DFT results

Calculations on tetragonal Pt4Cu3Ge (space group I4/mmm) with DFT (r2SCAN) yield a net spin moment of 0.0 μ_B/atom. Calculations on BaPt2Pb2 (space group P21/m) with DFT (r2SCAN) yield a net spin moment of 0.0 μ_B/atom. With DFT (PBEsol), we obtain for rhombohedral Th2CN (space group R-3m) a net spin moment of 0.0 μ_B/atom. Calculations on Zr3Mn8Al (space group P3m1) with DFT (r2SCAN) yield a net spin moment of 0.0 μ_B/atom. Calculations on monoclinic LiScSi2O6 (space group C2/c) with r2SCAN+rVV10 yield a net spin moment of 0.0 μ_B/atom. With r2SCAN+D4, we obtain for triclinic AgBrF5 (space group P-1) a net spin moment of 0.0 μ_B/atom. With r2SCAN+rVV10, we obtain for BaLa2MgO5 (space group Immm) a net spin moment of 0.0 μ_B/atom. Calculations on NaLuS2 (space group R-3m) with DFT (r2SCAN) yield a net spin moment of 0.0 μ_B/atom. With r2SCAN+rVV10, we obtain for tetragonal BaTe2S (space group P-421m) a net spin moment of 0.0 μ_B/atom. Calculations on triclinic CaAg8Cd3Zn12Ga8S32 (space group P1) with r2SCANh yield a net spin moment of 0.0 μ_B/atom. Calculations on monoclinic BiTiO3Cl (space group C2/m) with hybrid DFT (HSE06) yield a net spin moment of 0.0 μ_B/atom. Calculations on cubic Hf4CoAg (space group F-43m) with DFT (PBEsol) yield a net spin moment of 0.0 μ_B/atom. Calculations on TiTa8 (space group I4/mmm) with DFT (r2SCAN) (remark: the magnetic order is undecided) yield a net spin moment of 0.0 μ_B/atom. With DFT (r2SCAN), we obtain for AcN (space group P63mc) a net spin moment of 0.0 μ_B/atom. Calculations on zircon-type scandium vanadate with r2SCAN+rVV10 yield a net spin moment of 0.0 μ_B/atom. With DFT (r2SCAN), we obtain for Ta3V7Si6 (space group Cm) a net spin moment of 0.0 μ_B/atom. Calculations on tetragonal Hg2CdZnS4 (space group I-42m) with DFT (r2SCAN) yield a net spin moment of 0.0 μ_B/atom. Calculations on tetragonal Pb2ZrTiO6 (PZT 50/50) (space group P4mm) with r2SCAN+U yield a net spin moment of 0.0 μ_B/atom. With DFT (r2SCAN), we obtain for rhombohedral Sc16Ge15O50(CO6) (space group R-3m) a net spin moment of 0.0 μ_B/atom. Calculations on trigonal ZnGaPS (space group P3m1) with DFT (r2SCAN) yield a net spin moment of 0.0 μ_B/atom. With DFT (r2SCAN), we obtain for tetragonal ScTi7Al24 (space group P4/mmm) a net spin moment of 0.0 μ_B/atom. Calculations on alpha-quartz beryllium fluoride (space group P3121) with r2SCAN+rVV10 yield a net spin moment of 0.0 μ_B/atom. With DFT (r2SCAN), we obtain for Ba2SiS4 (space group Pnma) a net spin moment of 0.0 μ_B/atom. With DFT (r2SCAN), we obtain for ε-FeSi-type nickel monosilicide a net spin moment of 0.0 μ_B/atom. With r2SCAN+rVV10, we obtain for Ta2Ni3S8 (space group Pbam) a net spin moment of 0.0 μ_B/atom. Calculations on cubic RuSeS (space group P213) with HSE06+D3 yield a net spin moment of 0.0 μ_B/atom. With DFT (r2SCAN), we obtain for orthorhombic NiPdGe2 (space group Pmc21) a net spin moment of 0.0 μ_B/atom. With r2SCAN+rVV10, we obtain for tetragonal Ga2Te5 (digallium pentatelluride) (space group I4/m) a net spin moment of 0.0 μ_B/atom. Calculations on tetragonal Ti4In3 (space group I4/mmm) with DFT (r2SCAN) yield a net spin moment of 0.0 μ_B/atom. With r2SCAN+rVV10, we obtain for Pd8RhSe15 (space group P1) a net spin moment of 0.0 μ_B/atom. With r2SCAN+rVV10, we obtain for monoclinic Cu2InTe3 (space group Cc) a net spin moment of 0.0 μ_B/atom. Calculations on tetragonal SrRu2As2 (space group I4/mmm) with DFT (r2SCAN) yield a net spin moment of 0.0 μ_B/atom.